Calculated properties

Within r2SCAN+rVV10, the reaction Ti-O + H2O → Ti-OH + H-O of one molecule with one Ti-O bond in amorphous TiSi2O6 (at one 1.81 Å bond picked as typical, with the attacked Ti bonded to 4 O, and the leaving O to 1 Si and 1 Ti at an angle of 155° to the bond, with the molecule beside it, before it reacts) (remark: a learned potential made the glass; other bonds change too) is found to have a Ti–O distance (attacked atom to leaving atom) of 1.81 Å, a d(Ti–O) between the attacked atom and the O from the molecule of 2.08 Å, a distance between the attacking molecule's oxygen and the transferring hydrogen of 0.99 Å and a leaving O–transferred H separation of 3.57 Å.
Within r2SCAN+rVV10, the reaction Ti-O + H2 → Ti-H + H-O of one molecule with one Ti-O bond in amorphous TiO2 (at one 1.83 Å bond picked for a low transition state, with the attacked Ti bonded to 6 O, and the leaving O to 2 Ti at an angle of 146° to the bond, with the molecule beside it, before it reacts) (remark: a learned potential made the glass) is found to have a Ti–O distance (attacked atom to leaving atom) of 1.83 Å, a Ti(attacked)–H(attacking, from the molecule) distance of 3.74 Å, an interatomic distance between the reacting molecule's attacking H and the migrating H of 0.74 Å and a leaving O–transferred H separation of 2.08 Å.